Calculated properties

With r2SCAN on HSE06 geometries, we obtain for the H-vacancy pair (H_{i}–V_{Ga}) in wurtzite gallium nitride (charge +1, spin 3/2, about Cs symmetry, nucleus: Ga with 4 N at 1.93 to 1.95 Å, 1.94 Å from the atom with the most spin, mean of 2 alike) (remark: a state with opposed spins is lower; the ground state is unsure; the isotropic part lacks core polarization; in a test radical the isotropic part was over 25% off the all-electron value) an isotropic ⁶⁹Ga hyperfine coupling a of -35.0 MHz and an axial ⁶⁹Ga hyperfine coupling b (A∥ = a + 2b) of -0.30 MHz.